regular Hf-O bond in the near-interface region of HfO$_2$ on the (110) surface of GaAs, 1.8 Å into the amorphous HfO2 from interface 1, the upper (110) face of GaAs against HfO2, total charge 0, reaction: Hf-O + H2 → Hf-H + H-O
functional: DFT (r2SCAN)
remark: one path at one site in one model; the reactants have a lower arrangement; the products have a lower arrangement; only H's modes are counted; not checked against measurements
ZPE correction to the forward barrier (H): -0.094 eV
change in forward barrier height due to zero-point energy, deuterated: -0.066 eV
change in reverse barrier height due to zero-point energy, H case: -0.146 eV
zero-point shift of the backward barrier, ²H: -0.103 eV
ZPE(final state) − ZPE(initial state), H isotope: 0.052 eV
change in reaction energy due to zero-point energy, deuterated: 0.037 eV